ordered Ga₀.₅Al₁.₅NAs (Cm) by PET-MAD-S 1.6 (machine-learned potential) -> mean atomic volume 16 Å³/atom